1. LuSi (#63), 0.2 at% Lu above stoichiometry: RPBE + transition-state theory with r2SCAN vibrations (remark: the same calculation in r2SCAN missed its lab check on diffusion in compounds; a lower path may exist) Arrhenius activation energy of the b-axis net-transport diffusion coefficient (not the tracer one) of Lu at 300 °C 3.64 eV, log10 of the mass-transport (non-tracer) diffusion coefficient of Lu along the b axis in cm²/s at 100 °C -51.9, log10 of the mass-transport (non-tracer) diffusion coefficient of Lu along the b axis in cm²/s at 300 °C -34.6, log10 of the mass-transport (non-tracer) diffusion coefficient of Lu along the b axis in cm²/s at 400 °C -29.9